{"compound": "Rh3PtB2", "space_group": "Pm", "method": "r2SCAN meta-GGA", "imaginary part of the interband dielectric function at 3 eV": 12, "imaginary part of the interband dielectric function at 5 eV": 10}
{"compound": "cubic AgNi₅Te₈", "space_group": "F4̄3m, no. 216", "method": "r2SCAN meta-GGA", "imaginary part of the interband dielectric function at 3 eV": 7.7, "imaginary part of the interband dielectric function at 5 eV": 6.6}